Calculated properties

At the r²SCAN level, AgBiF4 (space group I41/amd, #141) (ε_biax = +2.4% in the (001) plane, all other strains zero) shows a strain energy of 9.024 meV per atom and a mean in-plane stress (negative in compression) of 3.756 GPa.